Simulation summary

Within mBJ, Nb2SbO7F (Cmmm) (+3% biaxial strain in the (001) plane) is found to have an effective mass of electrons of 0.34 m0. Within DFT-r2SCAN, Bi2AlS4I (C2/m) (remark: doubtful) is found to have an effective mass of electrons of 0.25 m0. Mg3Zn3S2Se4 (P3m1) was studied in WC, where its effective mass of electrons equals 0.16 m0. CsMgBiBr6 (P-31c, #163) was studied in DFT-HSE06, where its effective mass of electrons equals 1.04 m0. C13H10N4O5 (C2, #5) (biaxial ε∥ = -3%, (010) plane) was studied in rVV10 (remark: doubtful), where its effective mass of electrons equals 3.63 m0. Within DFT-PBEsol, monoclinic Cu2SiS3 (Cc, #9) (biaxial ε∥ = -1.5%, (001) plane) is found to have an effective mass of electrons of 0.23 m0. C6H2Br2N2O (P212121, #19) (at 4 GPa) was studied in OFR2, where its effective mass of electrons equals 3.40 m0. Within rVV10, CAl4I6O (R3m, #160) is found to have an effective mass of electrons of 0.77 m0. cristobalite-type GeO2 (P41212, #92) was studied in DFT-r2SCAN, where its effective mass of electrons equals 0.44 m0. A 2D form of WMoS3Se (uniaxial strain of -2% in the sheet plane, transverse to the shortest primitive vector) was studied in WC (remark: doubtful), where its effective mass of electrons equals 0.44 m0. AgIrS2 (P-3m1) was studied in DFT (LDA) (remark: doubtful: it relaxed to a cell whose proportions differ from the given one's by over 8%), where its effective mass of electrons equals 0.23 m0. Within PBEsol+D3, In2PbS5 (P1, #1) (in the In2SnS5 lattice) is found to have an effective mass of electrons of 0.32 m0. Within MGGAC, ScAl4N5 (Immm, #71) (biaxial ε∥ = -3.6%, (001) plane) is found to have an effective mass of electrons of 0.52 m0. Within DFT-r2SCAN, SrTl2MoWO8 (R3m, #160) is found to have an effective mass of electrons of 2.12 m0. Within rVV10, C10H10Br2N2Pd (C2/m) (-1% biaxial strain in the (100) plane) (remark: doubtful) is found to have an effective mass of electrons of 1.43 m0. Within DFT-r2SCAN, Pd2GeS6 (C2/m, #12) is found to have an effective mass of electrons of 0.75 m0. K7Li5Sb4O16 (P2) was studied in DFT-r2SCAN, where its effective mass of electrons equals 0.46 m0. Mo2O2ICl7 (P1, #1) was studied in r2SCAN+rVV10, where its effective mass of electrons equals 1.44 m0. Within DFT-r2SCAN, a 2D form of Pb2SSe (biaxially strained in plane by +0.8%) is found to have an effective mass of electrons of 0.17 m0. Within MS-PBEl, Zr2SnS2Se4 (P3m1, #156) is found to have an effective mass of electrons of 0.48 m0. Al2SnSe (I-42d, #122) was studied in LAK, where its effective mass of electrons equals 0.11 m0. Within DFT-PBEsol, Pb3AsO4F3 (P1, #1) is found to have an effective mass of electrons of 1.22 m0. Within N12, Zn2LaBiO6 (R-3, #148) (+5.4% [11-20]/[1-100] shear strain) is found to have an effective mass of electrons of 0.52 m0. C18H10Cl2O2S2 (P-1, #2) was studied in DFT (LDA) (remark: doubtful), where its effective mass of electrons equals 5.55 m0.